DFT results

ferroelectric orthorhombic HfO2, aluminum substituting for hafnium (Al_Hf) | HSE | spin magnetic moment in the 0 charge state 1 Bohr magnetons | spin magnetic moment in the -1 charge state 0 Bohr magnetons
Mn3Ni2RhP3 [Amm2], (131) surface, ending in NiP over Mn and, on the other side, ending in 2 P over 2 Mn | r²SCAN | mean surface energy γ 1.21 J/m² | directionally averaged mean tensile surface stress f 1.9 N/m
α-Al2O3 [R-3c], Hf on Al's site next to La on Al's site | PBE0 | double donor level (+2/+1) above E_v 0.83 eV | donor level (+1/0) above E_v 7.02 eV | acceptor level (0/-1) above E_v 7.76 eV
four-layer hexagonal BaRuO3, (10-10) face, top layer half a plane of Ba2O2, then 2 O | r²SCAN | electron work function 2.71 eV
Ag2Al2Te3Se [C2, no. 5], (110) face, top layer Se, then Al, from the bulk band edges | r²SCAN+rVV10 | ionization energy 5.54 eV
Cu2ZnGeSe2S2 [Pmn2_1, no. 31], hydrogen interstitial defect (H_i), at the allowed chemical potentials that minimize its formation energy | r²SCAN with HSE06 band edges | ΔE_f(q = +1) with the Fermi energy at the VBM 1.09 eV | ΔE_f(q = -1) with the Fermi energy at the VBM 2.90 eV
Bi5O7(NO3) [P2_1/c, no. 14], interstitial oxygen (O_i), atomic chemical potentials pinned by the products of host decomposition | r²SCAN with HSE06 band edges (remark: further charges may be stable) | defect formation energy at mid-gap 0.44 eV
Bi2WO6 [Pca2_1, no. 29], interstitial bismuth (Bi_i) | DD-RSH-CAM | transition level (+5/+3) above E_v 1.55 eV | transition level (+5/+3) below E_c 2.40 eV | transition level (+3/+1) above E_v 3.10 eV | transition level (+3/+1) below E_c 0.85 eV
YRu2Zn20 [Fd-3m], (110) surface, ending in half a plane of RuZn over 2 Zn | r²SCAN | electron work function 4.10 eV
Ba2Zr7O16 [R-3, no. 148], zirconium vacancy (V_Zr), 18f site at (0.0, 0.37, 0.88) | r²SCAN with HSE06 band edges | unpaired-electron count n_unp at a net charge of +4 0.00 | unpaired-electron count n_unp at a net charge of +3 1 | unpaired-electron count n_unp at a net charge of +2 0.00 | unpaired-electron count n_unp at a net charge of 0 2 | unpaired-electron count n_unp at a net charge of -1 1 | unpaired-electron count n_unp at a net charge of -2 0.00
Sc8Te3 [C2/m], (001) surface, ending in half a plane of Te over Sc and ScTe | r²SCAN | electron work function 3.63 eV
SbN2F5 [Immm, no. 71], (010) face, top layer 2 F, then N | r²SCAN+rVV10 | E_surf 0.09 J/m²
MnSe2O5 [C2/c, no. 15], (110) face, top layer Se, then O, from the bulk band edges | r²SCAN+U | ionization energy 5.31 eV
CoRhMnAl [Fm-3m], random alloy | r²SCAN | mixing energy per atom (ΔE_mix) 17.1 meV/atom | regular-solution interaction parameter 0.137 eV per shared site | net magnetic spin moment μ_spin 1.10 Bohr magnetons per atom | mass density 8.04 g/cm3 | excess volume over the linear Vegard interpolation between end members 1.3 %
alpha-PbO [P4/nmm, no. 129], carbon substituting for oxygen (C_O) | r²SCAN+rVV10 with HSE06 band edges (remark: further charges may be stable) | unpaired-electron count n_unp at a net charge of +4 0.00 | unpaired-electron count n_unp at a net charge of +3 1 | unpaired-electron count n_unp at a net charge of -1 1 | unpaired-electron count n_unp at a net charge of -2 0.00
gamma-InSe [R3m], Sb on Se's site, site 3a at 0 0 0.28 | r²SCAN+rVV10 with HSE06 band edges | unpaired-electron count n_unp at a net charge of 0 1 | unpaired-electron count n_unp at a net charge of -1 0.00